Simulation summary

| crystal | space group | system | theory | plasma energy of the free electrons [eV] |
|---|---|---|---|---|
| LaAuIn4 | Cmcm | - | r2SCAN, from the optical spectrum | 4.25 |
| Rb3C6F2 | P-3m1 | - | r2SCAN, from the optical spectrum | 3.47 |
| Ba7O6 | I4/mmm | - | r2SCAN, from the optical spectrum | 2.13 |
| MgHf2N3 | Immm | - | r2SCAN, from the optical spectrum | 5.39 |
| BaLaNbVO6 | P-421m | - | r2SCAN, from the optical spectrum | 2.06 |
| La5Sb3 | P63/mcm | wavelength: 555, thickness: 10 | r2SCAN, from the optical spectrum | 2.38 |
| RaNbO3 | P63/mmc | - | r2SCAN, from the optical spectrum | 2.09 |
| Na2Au2Zn | I4/mmm | - | r2SCAN, from the optical spectrum | 6.67 |
| CaPt4Sn12 | Im-3 | - | r2SCAN, from the optical spectrum | 3.19 |
| Ca2Hf2ON3 | R-3m | - | r2SCAN, from the optical spectrum | 4.18 |
| Ca2ZrN2 | R-3m | - | r2SCAN+rVV10, from the optical spectrum | 3.63 |
| Li2Ti3O6 | Fddd | - | r2SCAN, from the optical spectrum | 2.83 |
| Y5Pt2In4 | Pbam | - | r2SCAN, from the optical spectrum | 3.01 |
| Pd2PtCd2In | Pmc21 | - | r2SCAN, from the optical spectrum | 6.14 |
| AgZnSe2 | P-4m2 | - | r2SCAN, from the optical spectrum | 2.49 |
| Mg2Hg | R-3m | - | r2SCAN, from the optical spectrum | 6.92 |